DFT results

formula & space group & system & theory & remark & equilibrium activation energy Q for diffusion via Ta vacancies in the Ta-rich limit, measured from its lowest-energy site [eV] & activation energy for Ta-vacancy-mediated diffusion at equilibrium under C-rich conditions, referenced to the most stable site [eV] \\
\hline
tantalum carbide & #225 & K dissolved, rich limits from the elemental reference phases or the onset of spontaneous vacancy formation, neglecting secondary compound phases & r²SCAN & this method missed its lab check & 7.98 & 7.35 \\
tantalum hemicarbide & #164 & Rh dissolved, rich limits from the elemental reference phases or the onset of spontaneous vacancy formation, neglecting secondary compound phases & RPBE on r2SCAN geometries & the same calculation in r2SCAN missed its lab check & 7.70 & 6.70 \\